First-principles data

mono-Cl-terminated Si(100)-(2×1) (one Cl bonded to each dimer atom), etch step (*Ge)2SiCl2 → the surface without it + SiCl2(g) (SiCl2 leaving; once the site has reacted with 1 Cl2; Ge in place of three of the site's Si neighbours), 1.18 nm² surface cell | r²SCAN+rVV10 (remark: this method missed its lab check on desorption; includes the strain of a crowded layer) | reaction energy (to the separated products) 1.33 eV | desorption energy of the gaseous product 0.26 eV
scission of surface-bound W(CH$_3$)$_2$(CH) into surface-bound W(CH$_3$)$_2$ and CH on W(110) | rev-vdW-DF2 (remark: this method puts whole depositions too far uphill) | reaction energy (each species adsorbed separately) -0.48 eV
a-Al$_2$O$_3$ (7.2 OH/nm²), reaction MoCl5 → MoCl4* + Cl* at a full inhibitor layer of ethanol (bound by EtOH + OH* → C2H5O* + H2O; 5.4 per nm²), 1.11 nm² supercell | optB88-vdW//r²SCAN+rVV10 (remark: not checked against measurements; one patch of a glass that a learned potential made; the slab has a lower form) | reaction energy (from the separated reactants to the adsorbed products) 0.18 eV
CH$_3$C(O)O* → CH$_2$C(O)O* + H* on Ir(211) | optB88-vdW//rev-vdW-DF2 (remark: not checked against measurements) | reaction energy (each species adsorbed separately) 0.32 eV